At the DFT (PBEsol) level, Ga3Al2N2Sb3 (#8) shows a ρ of 5.516 g/cc, an avg. NN distance rNN of 2.163 Å, an a-axis length of 19.86 Å, a b-axis lattice constant of 3.723 Å, a lattice parameter c of 5.566 Å and a conventional-cell β of 106.2 deg.
According to SevenNet-l3i5 (machine-learned potential), Cu2Zn3O5 (#44) has a bulk modulus B of 125 GPa.
At the r2SCAN meta-GGA level, ordered Hf0.75Ti0.25N (#221) ((001) biaxial strain, ε = +3%) shows a calculated band-gap energy of 0.00 eV.
At the MACE-MPA-0 (machine-learned potential) level, Pb4As2O (I4/mmm) (remark: without LO-TO splitting) shows a maximum zone-center phonon frequency (no LO-TO splitting) of 143 cm^-1.
According to PW91, B2 NiMn (Pm-3m) (-3% uniaxial strain along [111]) has a density of electronic states g(E) within roughly 0.2 eV on either side of the Fermi level of 0.774 states/eV per atom, an average electron speed at the Fermi level of 3.393 10⁵ m/s, a spin polarisation near the Fermi level of -64.36 % and a maximum atom-resolved spin moment of 3.342 μ_B.
At the PET-MAD-S 1.6 (machine-learned potential) level, Li2InPb (#225) shows a V/N of 20.8 Å3/atom.
At the revPBE level, zinc-blende ZnS (#216) (+2.25% shear, axes [001] and [110]) shows a calculated band-gap energy of 2.28 eV. When ZnS (sphalerite, F-43m) is measured, the band gap is 3.8 eV (p-type).
At the r2SCAN+rVV10 level, NbW3S7Se (#6) ((001) biaxial strain, ε = -1%) (remark: doubtful: the average over energy may be far from the value at the Fermi level itself, and can even change the other way) shows a density of electronic states g(E) within roughly 0.4 eV on either side of the Fermi level of 0.225 states/eV per atom.
At the DFT (PBEsol) level, C15 HfNi2 shows a density of electronic states g(E) within roughly 0.2 eV on either side of the Fermi level of 0.642 states/eV per atom.
According to DFT (PBEsol), Sc3In2AlN6 (#156) ((0001) biaxial strain, ε = -0.75%) has a V/N of 11.0 Å3/atom.
According to DFT-LDA, Y2GeSiO7 (Cm) (+0.5% biaxial strain in the (010) plane) has a calculated band-gap energy of 4.20 eV.
According to GW (G0W0@PBEsol), CdInS2Cl (P2/m) has a calculated band-gap energy of 1.43 eV.
At the HSE06@PBE level, AuAlMo2O8 (#3) shows a calculated direct band gap of 1.610 eV.
At the rVV10+U level, ordered Hf0.75Zr0.25O2 (#121) (remark: doubtful) shows a directionally averaged hole effective mass (harmonic mean) of 1.292 m0.
At the MACE-MPA-0 (machine-learned potential) level, WCrGe2Si2 (#38) ((100) biaxial strain, ε = -2%) shows a V/N of 13.4 Å3/atom.
According to r2SCAN meta-GGA, hafnium silicate (#123) has a formation energy from the elements of -2.60 eV per atom. Experimentally, HfSiO4 (hafnon (zircon structure), I41/amd) has a formation enthalpy of -2050.6 kJ/mol (298 K, drop solution calorimetry).